Calculated properties

formula; space group; case; functional; remark; result
Ge₂Pd₅Sr; Immm, #71; at 3 GPa; GGA-PBEsol; -; density of states within about 0.2 eV of the Fermi level 0.397 states/eV per atom
Ta2NbMo3; I4/mmm; I4/mmm order with 67% unlike pairs; vdW-DF3-opt2; doubtful: it includes the strain energy of another functional's geometry; energy relative to the P4/mmm order 0.524 meV/atom